Calculated properties

monoclinic hafnium(IV) oxide (P2₁/c), point defect V_O, oxygen site having 4 hafnium neighbours, mean distance 2.20 Å, excess of spin-up over spin-down worth 0 μB at charge 0 and 1 μB at charge -1 by HSE06 (remark: the host also self-traps holes; such values missed their lab check) => spectral width of the emission at T = 0 K (h⁺ capture, initial q = -1) 0.47 eV
GaN (gallium mononitride), point defect Si_N, overall spin moment 2 μB when the defect charge is +1, 1 μB when it is 0 by HSE06 (remark: one charge is never the lowest (negative U); the same atoms are lower as another defect; such values missed their lab check) => PL FWHM (0 K, electron capture, initial charge +1) 0.39 eV, spectral width of the emission at T = 0 K (h⁺ capture, initial q = 0) 0.37 eV
β-Si3N4 (P63/m), Si on N's site next to a vacancy of N, on the N site with 3 Si neighbours at a mean 1.74 Å and the N site with 3 Si neighbours at a mean 1.74 Å, net spin 1 μB at charge -1 and 0 μB at charge -2 by HSE06 (remark: one charge is never the lowest (negative U); such values missed their lab check) => PL FWHM (0 K, electron capture, initial charge -1) 0.49 eV, spectral width of the emission at T = 0 K (h⁺ capture, initial q = -2) 0.52 eV
zinc-blende carborundum, point defect Ni_Si, overall spin moment 0 μB when the defect charge is +2, 1 μB when it is +1 by HSE06 (remark: such values missed their lab check) => PL FWHM (0 K, electron capture, initial charge +2) 0.33 eV